Calculated properties

[r2SCAN+rVV10] Ba₂AuO₂I(10-14) slab (space group R-3m, no. 166): valence band maximum below the vacuum level = 4.36 eV
[r2SCAN+rVV10] Ba₂AgO₂Cl(10-14) slab (space group R-3m, no. 166): valence band maximum below the vacuum level = 4.10 eV
[r2SCAN+rVV10] BaAlSiH (space group P3m1), (11-20) surface: valence band maximum below the vacuum level = 3.75 eV